| crystal | case | method | remark | result |
|---|---|---|---|---|
| otherwise H-covered 4H-SiC(000-1) with bilayer steps | reaction NH3(g) → NH2* + H* (dissociative adsorption) at two neighbouring atoms of a step's edge (bare Si and bare Si), 2.62 nm² cell | r2SCAN+rVV10 | - | zero-point correction to the activation barrier (from the adsorbed state) -0.09 eV |
| OH-terminated amorphous Ta2O5 (4.7 OH/nm²) | reaction O-Hf(NEtMe)3* + H2O → O-Hf(NEtMe)2(OH)* + HNEtMe (co-reactant's ligand exchange; following O-H* + Hf(NEtMe)4 → O-Hf(NEtMe)3* + HNEtMe; the grafted Hf is bonded to one O and one OH of the surface), 1.27 nm² supercell | r2SCAN+rVV10 | one patch of a glass that a learned potential made | zero-point correction to the activation barrier (from the adsorbed state) -0.06 eV; zero-point correction to the transition-state energy (relative to the separated reactants) 0.04 eV; zero-point correction to the adsorption energy before reaction 0.11 eV; zero-point correction to the reaction energy (from the separated reactants to the separated products) 0.10 eV |
| amorphous SiO2 with 1.4 free OH per nm² | etch step (*O)3SiF + HF(g) → (*O)2SiF2 + *OH (HF breaking the Si-O back bond), at the Si that starts bonded to F at 1.58, O at 1.62, O at 1.64 and O at 1.66 Å, whose 1.66 Å bond breaks, 1.45 nm² cell | r2SCAN+rVV10 | one patch of a glass that a learned potential made; one site of one small amorphous model; the surface is metastable, as it has a lower form | zero-point correction to the activation barrier (from the adsorbed state) -0.07 eV; zero-point correction to the transition-state energy (relative to the separated reactants) 0.01 eV; zero-point correction to the adsorption energy before reaction 0.08 eV; zero-point correction to the reaction energy (from the separated reactants to the product) 0.11 eV |
| hydroxylated alpha-Al2O3 (0001) surface with 15.3 bridging OH groups per square nanometre | reaction O-AlMeCl* + H2O → O-AlCl(OH)* + CH4 (co-reactant's ligand exchange; following O-H* + AlMe2Cl → O-AlMeCl* + CH4; the grafted Al is bonded to one O and two OH of the surface), 1.37 nm² supercell | r2SCAN+rVV10 | - | zero-point correction to the activation barrier (from the adsorbed state) -0.08 eV; zero-point correction to the transition-state energy (relative to the separated reactants) 0.01 eV; zero-point correction to the adsorption energy before reaction 0.09 eV; zero-point correction to the reaction energy (from the separated reactants to the separated products) 0.07 eV |
| Si(111) with one H on each top Si atom | etch step (*Si)2Si(OH)2 + H2O(g) + NH3(g) → (*Si)Si(OH)3 + *SiH + NH3(g) (H2O breaking the Si-Si back bond, with NH3 as the proton's relay; once the site has reacted with 1 H2O), 1.15 nm² supercell | r2SCAN+rVV10 | - | zero-point correction to the activation barrier (from the adsorbed state) -0.12 eV; zero-point correction to the transition-state energy (relative to the separated reactants) 0.06 eV; zero-point correction to the co-adsorption energy of both molecules before reaction 0.18 eV; zero-point correction to the reaction energy (from the separated reactants to the separated products) 0.02 eV |
| slab of Ge(100)-(2×1) with one OH and one H bonded to every dimer, OH lining one side of the row and H the other | etch step (*Ge)2(*GeH)Ge(OH) + HCl(g) → (*Ge)2(*GeH)GeCl + H2O(g) (HCl replacing OH), at the Ge that starts bonded to O at 1.80, Ge at 2.44, Ge at 2.45 and Ge at 2.52 Å, whose 1.80 Å bond breaks, 1.28 nm² cell | r2SCAN+rVV10 | the saddle covers only a later part of the step | zero-point correction to the activation barrier (from the start of the path) 0.02 eV; zero-point correction to the transition-state energy (relative to the separated reactants) 0.15 eV |
| otherwise clean Si(001)-2×1, with one Ge atom in the nearest like top site that isn't bonded to the site | reaction SiH2* → SiH* + H* (decomposition of an adsorbed fragment; the group's H moves to a surface Si atom that is bonded to its site) bridging neighbouring atoms of two dimers in one row (Si and Si), 2.36 nm² cell | r2SCAN+rVV10 | the reference surface relaxed to a lower form | zero-point correction to the activation barrier -0.09 eV; zero-point correction to the reaction energy -0.01 eV |
| hydroxylated monoclinic HfO2(-111), with 2.3 terminal OH and 2.3 bridging OH per nm² | reaction O-H* + AlCl3 → O-AlCl2* + HCl (first ligand exchange), cell area 1.31 nm² | r2SCAN+rVV10 | other bonds change too; the saddle covers only part of the step; the saddle may be that of another motion | zero-point correction to the activation barrier (from the start of the path) 0.00 eV; zero-point correction to the transition-state energy (relative to the separated reactants) 0.03 eV |
| Mo(110) with 0.9 Br per nm² on its terrace | etch step *Mo + *Br → MoBr(g) (the Mo is an adatom, and takes Br from the terrace), 1.12 nm² cell | r2SCAN+rVV10 | - | zero-point correction to the activation barrier -0.01 eV |
| (0001) face of beta-Si3N4 carrying 6.0 NH2 and 6.0 NH groups per square nanometer | etch step (*N)2(*NH)Si(CH3) + HF(g) + H2O(g) → (*N)2(*NH)SiF + CH4(g) + H2O(g) (HF replacing CH3, with H2O as the proton's relay), cell area 1.50 nm² | r2SCAN+rVV10 | - | zero-point correction to the activation barrier (from the adsorbed state) -0.18 eV; zero-point correction to the transition-state energy (relative to the separated reactants) 0.02 eV; zero-point correction to the co-adsorption energy of both molecules before reaction 0.19 eV; zero-point correction to the reaction energy (from the separated reactants to the separated products) 0.04 eV |